First-principles data

Within rev-vdW-DF2//r²SCAN+rVV10, the reaction C4H9S* → C4H8 + SH* at a full inhibitor layer of butanethiol (bound by BuSH + OH* → C4H9S* + H2O; 5.6 per nm²) on Cu2O(100) with 5.6 bridging OH per nm² (a model of copper's native oxide) (1.43 nm² cell) (remark: r2SCAN+rVV10 missed its lab check on layers' densities and losses) is found to have an Ea of 2.46 eV, an energy change of reaction, with the products still adsorbed of 0.91 eV, a reaction energy after desorption of the gaseous product of 1.35 eV and a byproduct desorption energy, E_des of 0.44 eV.
The reaction C5H7O2* + H* → Hacac at a full inhibitor layer of acetylacetone (enol) (bound by Hacac + OH* → C5H7O2* + H2O; 2.0 per nm²) on amorphous TiO2 with 4.1×10¹⁴ OH/cm² (simulation cell cross-section 1.46 nm²) was studied in r²SCAN+rVV10 (remark: this method missed its lab check on layers' densities and losses; a higher saddle may lie on the way; one patch of a glass that a learned potential made), where its Ea equals 0.47 eV.
Within rev-vdW-DF2//r²SCAN+rVV10, the reaction Ga(CH3)2* + H* → GaCH3* + CH4(g) (elimination from an adsorbed fragment; the group's CH3 leaves with the other site's H) at neighbouring atoms of two dimers in one row (Ge-Ga(CH3)2 and Ge-H) on otherwise H-terminated Ge(001)-(2×1) (periodic surface cell, 2.56 nm²) (remark: not checked against measurements) is found to have an Ea of 1.45 eV and a reverse reaction barrier relative to the adsorbed product state of 1.49 eV.
Within ωB97M-V//r²SCAN+rVV10, the reaction O-Zr(C5H5)(NMe2)2* + NH3 → O-Zr(C5H5)(NH2)(NMe2)* + HNMe2 (co-reactant's ligand exchange; following O-H* + ZrCp(NMe2)3 → O-Zr(C5H5)(NMe2)2* + HNMe2; the grafted Zr is bonded to one O of the surface) on OH-terminated α-cristobalite SiO2(101), 4.9 single SiOH/nm² (periodic surface cell, 1.63 nm²) (remark: r2SCAN+rVV10 missed its lab check on barriers; a barrierless path may exist; a higher saddle may lie on the way; a lower path may exist; other bonds change too) is found to have a transition-state energy relative to an intermediate of 1.41 eV, a saddle-point energy relative to the separated reactants of -0.09 eV, a reverse activation barrier with an intermediate as starting state of 0.30 eV and an energetic span δE, max(Ej − Ei) with state j after state i, desorption included of 1.69 eV.
The reaction SiH2* → Si* + H2(g) (elimination from an adsorbed fragment; the group's H leaves with one of its own H atoms) bridging neighbouring atoms of two dimers in one row (Si and Si) on clean Si(001)-(2×1) apart from the reaction site (periodic surface cell, 2.36 nm²) was studied in HSE06-D3(BJ)//r²SCAN+rVV10 (remark: not checked against measurements; the reference surface relaxed to a lower form), where its Ea equals 1.99 eV and its reverse reaction barrier relative to the adsorbed product state equals 0.73 eV.
The reaction O-H* + RuCp2 → O-Ru(C5H5)* + CpH (RuCp2 = bis(cyclopentadienyl)ruthenium) on amorphous HfO2 with 6.7×10¹⁴ OH/cm² (simulation cell cross-section 1.19 nm²) was studied in HSE06-D3(BJ)//r²SCAN+rVV10 (remark: r2SCAN+rVV10 missed its lab check on barriers; one patch of a glass that a learned potential made), where its barrier height measured from the adsorbed state equals 2.42 eV and its ETS − E(separated reactants) equals 1.17 eV.
Within rev-vdW-DF2//r²SCAN+rVV10, the etch step (*Si)Si(OH)3 + H2O(g) → *SiH + Si(OH)4(g) (H2O breaking the last Si-Si back bond; once the site has reacted with 2 H2O) on Si0.5Ge0.5(100)-(2×1), with one H on each dimer atom (at the Si that starts bonded to O at 1.63, O at 1.64, O at 1.65 and Si at 2.36 Å, whose 2.36 Å bond breaks, 1.22 nm² cell) (remark: r2SCAN+rVV10 missed its lab check on barriers; one random arrangement of the alloy) is found to have a barrier height ΔE‡ above the adsorbed pre-reaction complex of 1.40 eV and a relative TS energy (separated reactants = 0) of 0.96 eV.
Within ωB97M-V//r²SCAN+rVV10, the reaction O-H* + butanal → O-(butanal·H)* on amorphous Al2O3 with 7.2×10¹⁴ OH/cm² (simulation cell cross-section 1.11 nm²) (remark: r2SCAN+rVV10 missed its lab check on barriers; includes a surface proton's move; one patch of a glass that a learned potential made; other bonds change too; the slab has a lower form) is found to have a barrier height measured from the adsorbed state of 1.23 eV.
Within rev-vdW-DF2//r²SCAN+rVV10, the reaction N-H* + N-Si(SiCl3)Cl2* → (N)2Si(SiCl3)Cl* + HCl (later ligand exchange; following N-H* + Si2Cl6 → N-Si(SiCl3)Cl2* + HCl; the grafted Si is bonded to one NH of the surface; SiCl3 = trichlorosilyl) on β-phase Si3N4(0001) with surface group densities of 6.0 nm⁻² (NH2) and 6.0 nm⁻² (NH) (periodic surface cell, 1.50 nm²) (remark: r2SCAN+rVV10 missed its lab check on barriers; may be largely strain; the saddle may be that of another motion) is found to have an Ea of 1.54 eV.
The reaction Ru(PhEt)(Et-chd) → Ru(PhEt)* + Et-chd* (Ru(PhEt)(Et-chd) = (1-ethyl-1,4-cyclohexadiene)(ethylbenzene)ruthenium) on clean W(110) surface (simulation cell cross-section 1.13 nm²) was studied in optB88-vdW//r²SCAN+rVV10 (remark: r2SCAN+rVV10 missed its lab check on barriers; crowded by its periodic images; from a constrained structure, not a true saddle; the adsorbed molecule has a nearly broken bond), where its barrier height measured from the adsorbed state equals 0.56 eV.
The reaction EtOH → C2H5O* + H* (by C-H scission, with the H going to the surface's N; EtOH = ethanol) on pristine (100) surface of TiN (simulation cell cross-section 1.16 nm²) was studied in RPBE//r²SCAN+rVV10 (remark: r2SCAN+rVV10 missed its lab check on barriers), where its barrier height measured from the adsorbed state equals 1.54 eV and its ETS − E(separated reactants) equals 1.48 eV.
The reaction N-H* + SiHCl3 → N-SiHCl2* + HCl on amorphous Si2N2O with 1.7 NH2, 3.4 OH and 3.4 NH per nm² (1.18 nm² cell) was studied in optB88-vdW//r²SCAN+rVV10 (remark: r2SCAN+rVV10 missed its lab check on barriers; includes a surface proton's move; its edge-sharing tetrahedra may be unusually reactive; one patch of a glass that a learned potential made; the slab has a lower form), where its barrier height measured from the adsorbed state equals 0.50 eV.
Within rev-vdW-DF2//r²SCAN+rVV10, the reaction Sb (second layer) + Si (top layer) → Sb (top layer) + Si (second layer) (direct exchange between the top two layers; the two bonded atoms swap places directly, with no adatom or vacancy to help) on clean Si(001)-2×1 with −1.5% in-plane biaxial strain (periodic surface cell, 2.29 nm²) (remark: not checked against measurements) is found to have an Ea of 0.49 eV and a reverse barrier height Eb,rev of 1.70 eV.
The reaction N-H* + Hf(NMe2)4 → N-Hf(NMe2)3* + HNMe2 (Hf(NMe2)4 = tetrakis(dimethylamido)hafnium) on AlN(0001), with NH2 on three in four of the top Al atoms and NH3 on the rest (1.00 nm² cell) was studied in rev-vdW-DF2//r²SCAN+rVV10 (remark: r2SCAN+rVV10 missed its lab check on barriers; crowded by its periodic images; the polar slab has an unscreened field), where its barrier height measured from the adsorbed state equals 0.78 eV and its ETS − E(separated reactants) equals 0.14 eV.
The reaction EtSH → SEt* + H* (dissociative adsorption) on Mo(110) clean surface (periodic surface cell, 1.12 nm²) was studied in r²SCAN+rVV10 (remark: this method missed its lab check on barriers; no saddle was found; the barrier from the intact adsorbed state is unknown), where its activation barrier from the start of the path equals 0.00 eV.
The reaction SiH4(g) → SiH3* + H* (dissociative adsorption; SiH3 goes to the N atom and H to the Ga atom) at two bonded surface atoms (bare Ga and bare N) on bare GaN(10-10) (periodic surface cell, 1.32 nm²) was studied in RPBE//r²SCAN+rVV10 (remark: r2SCAN+rVV10 missed its lab check on barriers), where its ΔE‡ (from the adsorbed state) equals 0.26 eV, its saddle-point energy relative to the separated reactants equals 0.31 eV, its reverse barrier height Eb,rev equals 1.92 eV and its energetic span δE, max(Ej − Ei) with state j after state i equals 0.31 eV.
Within rev-vdW-DF2//r²SCAN+rVV10, the reaction O-In(acac)2* + H2O → O-In(OH)(acac)* + Hacac (co-reactant's ligand exchange; following O-H* + In(acac)3 → O-In(acac)2* + Hacac; the grafted In is bonded to two O of the surface) on a-InGaZnO4 surface, OH coverage 6.9 nm⁻² (periodic surface cell, 1.16 nm²) (remark: r2SCAN+rVV10 missed its lab check on barriers; a higher saddle may lie on the way; one patch of a glass that a learned potential made) is found to have a ΔE‡ (from the adsorbed state) of 1.04 eV, a saddle-point energy relative to the separated reactants of 0.14 eV, a reverse activation barrier with an intermediate as starting state of 0.14 eV and an energetic span δE, max(Ej − Ei) with state j after state i, desorption included of 1.97 eV.
Within HSE06-D3(BJ)//r²SCAN+rVV10, the reaction O-H* + TaCl5 → O-TaCl4* + HCl (first ligand exchange) on amorphous Ta2O5 with 4.7 OH per nm² (1.27 nm² cell) (remark: r2SCAN+rVV10 missed its lab check on barriers; one patch of a glass that a learned potential made; other bonds change too) is found to have a ΔE‡ (from the adsorbed state) of 0.54 eV, a saddle-point energy relative to the separated reactants of -2.23 eV, a reverse activation barrier with an intermediate as starting state of 0.11 eV and an energetic span δE, max(Ej − Ei) with state j after state i, desorption included of 1.02 eV.